With r²SCAN + transition-state theory with r²SCAN vibrations, we obtain for TiSi2 (space group Cmcm, No. 63) (Si-rich by 0.2 at.%) (remark: this method missed its lab check on diffusion in compounds; leaves out a mechanism that could be faster; a lower path may exist) an E_a of Si net-transport diffusivity (not tracer) at 300 °C, ∥ c of 1.63 eV, a log10 D_Si (cm²/s) at 100 °C, ∥ c, net transport, not tracer of -23.3, a log10 D_Si (cm²/s) at 300 °C, ∥ c, net transport, not tracer of -15.6, a log10 D_Si (cm²/s) at 400 °C, ∥ c, net transport, not tracer of -13.5, a pre-exponential factor of the net-transport (non-tracer) diffusion coefficient of Si along the c axis of 0.05 cm²/s and an activation volume of the non-tracer, net-transport diffusivity of Si in the [001] direction of 1.18 atomic volumes. Calculations on ZrSi (space group Cmcm, No. 63) (stoichiometric composition) with r²SCAN + transition-state theory with r²SCAN vibrations (remark: this method missed its lab check on diffusion in compounds; a lower path may exist) yield an Arrhenius activation energy of the b-axis net-transport diffusion coefficient (not the tracer one) of Si at 300 °C of 6.78 eV, a log₁₀ of the b-axis Si diffusivity for net mass transport (not the tracer diffusivity) in cm²/s at 100 °C of -90.4, a log₁₀ of the b-axis Si diffusivity for net mass transport (not the tracer diffusivity) in cm²/s at 300 °C of -58.5, a log₁₀ of the b-axis Si diffusivity for net mass transport (not the tracer diffusivity) in cm²/s at 400 °C of -49.7, a pre-exponential D_0 for net mass transport of Si along [010], non-tracer of 10 cm²/s and an activation volume of the non-tracer, net-transport diffusivity of Si in the [010] direction of 2.05 atomic volumes.